Simulation summary

LAK predicts that double perovskite Ba2ZnMoO6 (remark: doubtful) has a direction-averaged hole mass mh (harmonic mean) of 0.896 m_e.
r²SCAN gives Ba3AsClBr2 (P4/mmm) a direction-averaged hole mass mh (harmonic mean) of 0.377 m_e, a VRH shear modulus G of 16.28 GPa, an E_VRH of 41.01 GPa, a C11 of 70.11 GPa and a C12 of 8.66 GPa.
GGA-PBEsol gives La4NiO8 (Cmmm) (remark: doubtful) a direction-averaged hole mass mh (harmonic mean) of 2.714 m_e.
r2SCAN+rVV10 predicts that tetragonal HgMoO4 (I41/a) (remark: doubtful) has a direction-averaged hole mass mh (harmonic mean) of 2.145 m_e.
HSE06+D3(BJ) predicts that monoclinic AsOF (P21) (remark: doubtful) has a direction-averaged hole mass mh (harmonic mean) of 1.903 m_e.
r²SCAN gives orthorhombic BaSeBr (Immm) a direction-averaged hole mass mh (harmonic mean) of 1.984 m_e.
GGA-PBEsol predicts that trigonal HfPbSi2O8 (P3) (remark: doubtful) has a direction-averaged hole mass mh (harmonic mean) of 3.386 m_e.
r²SCAN predicts that β-SnSe (Cmcm) (+1.5% biaxial strain in the (001) plane) has a direction-averaged hole mass mh (harmonic mean) of 0.106 m_e. When unstrained SnSe (orthorhombic, Pnma) is measured, the hole mass is 0.15 m_e (density-of-states).
r²SCAN predicts that ScAgSe2 (R-3m) has a direction-averaged hole mass mh (harmonic mean) of 0.294 m_e.
GGA-PBEsol predicts that monoclinic ordered Ba0.5Sr0.5AlF5 (C2) (on the lattice of BaSrGa2F10) (remark: doubtful) has a direction-averaged hole mass mh (harmonic mean) of 7.585 m_e.
rVV10 predicts that monoclinic C3H6S (P21/c) (remark: doubtful) has a direction-averaged hole mass mh (harmonic mean) of 3.787 m_e.
GGA-PBEsol predicts that rhombohedral InGa3Al2N6 (R3) (-3% biaxial strain in the (11-20) plane) has a direction-averaged hole mass mh (harmonic mean) of 0.584 m_e, an energy difference ΔE with respect to the unstrained lattice of 24.30 meV/atom and a mean biaxial stress (tension positive) of -11.23 GPa.
GGA-PBEsol predicts that orthorhombic ordered NaIn0.5Ga0.5Se2 (Amm2) (remark: doubtful) has a direction-averaged hole mass mh (harmonic mean) of 1.244 m_e.
AM05 predicts that orthorhombic ordered ZnS0.25Se0.75 (Amm2) (-0.5% uniaxial strain along [010]) has a direction-averaged hole mass mh (harmonic mean) of 0.272 m_e.
PBEsol+D3(BJ) gives C8H8N2O2 (C2/c) (at 3 GPa) (remark: doubtful) a direction-averaged hole mass mh (harmonic mean) of 2.500 m_e.
BEEF-vdW gives tetragonal RbBe4As3 (P4/mmm) a direction-averaged hole mass mh (harmonic mean) of 0.268 m_e, a VRH shear modulus G of 30.97 GPa, an E_VRH of 75.66 GPa, a C11 of 131.0 GPa and a C12 of 4.89 GPa.
rev-vdW-DF2 predicts that rhombohedral CsLuCl2Br2 (R3m) has a direction-averaged hole mass mh (harmonic mean) of 2.135 m_e.
OFR2 gives CsTaF6 (R-3m) (remark: doubtful) a direction-averaged hole mass mh (harmonic mean) of 5.839 m_e.
revTPSS gives tetragonal Ca3SbBrCl2 (P4/mmm) a direction-averaged hole mass mh (harmonic mean) of 0.373 m_e.
rVV10 predicts that C5H4O3 (P21/c) (at 4 GPa) has a direction-averaged hole mass mh (harmonic mean) of 4.049 m_e.
r²SCAN predicts that Li5AgS4 (C2/m) (remark: doubtful) has a direction-averaged hole mass mh (harmonic mean) of 1.481 m_e.
r2SCAN+D3(BJ) gives tetragonal AuCuBi2O2S2 (P-4m2) (on the lattice of AgCuBi2O2S2) a direction-averaged hole mass mh (harmonic mean) of 0.486 m_e and a median energy of optical transitions of 4.308 eV.
LDA+U gives cubic ordered SrZr0.5Ti0.5O3 (Fm-3m) (remark: doubtful) a direction-averaged hole mass mh (harmonic mean) of 1.173 m_e.
GGA-PBEsol predicts that monoclinic ordered CuIn0.5Al0.5O2 (P2/m) (at 4.5 GPa) has a direction-averaged hole mass mh (harmonic mean) of 1.085 m_e.